First-principles data

According to LDA+U, an atomically thin sheet of CoNiBr₄ (+0.75% biaxial strain in its plane) has an electron affinity χ of 5.13 eV. According to r2SCAN, an atomically thin sheet of TiSnS₄ (+2.4% biaxial strain in its plane) has an electron affinity χ of 6.44 eV. According to PBEsol, an atomically thin sheet of PbO has an electron affinity χ of 2.05 eV. According to LDA, an atomically thin sheet of SbBiSeTe₂ (remark: doubtful) has an electron affinity χ of 4.64 eV. According to r2SCAN, an atomically thin sheet of Bi₂InSbTe₆ (remark: doubtful) has an electron affinity χ of 4.56 eV. At the PBEsol level, an atomically thin sheet of Hf₂Zr₂S₃Se₅ shows an electron affinity χ of 5.21 eV. At the PW91 level, an atomically thin sheet of SnGeBi₄Te₈ shows an electron affinity χ of 4.29 eV. According to LDA, an atomically thin sheet of MoSSe (remark: doubtful) has an electron affinity χ of 3.96 eV.